Calculated properties

We ran DFT-r2SCAN on cubic CrPTe (P2₁3, no. 198) and found that its energy above the convex hull is 61 meV atom⁻¹, its energy of cohesion is 3.40 eV/atom, its volumetric mass density is 5.74 g/cm3 and its ΔH_f (incl. SOC) is -0.348 eV/atom.
We ran r2SCAN+rVV10 on rhombohedral NbHTeSe (R3m, no. 160) and found that its energy above the convex hull is 6 meV atom⁻¹, its energy of cohesion is 4.29 eV/atom, its volumetric mass density is 6.66 g/cm3 and its ΔH_f (incl. SOC) is -0.711 eV/atom.